Simulation summary

Cu2MgHfS4 (P-3m1) by MACE-MPA-0 (machine-learned potential) → C11 65.35 GPa, C12 40.14 GPa, C13 62.25 GPa, C33 210.2 GPa, C44 -1.85 GPa
ZrSe2 (zirconium diselenide) (P-3m1), uniaxial [1-100] strain of -2% by DFT-LDA → softest optical mode frequency at q = 0 (negative if unstable) 109.8 cm-1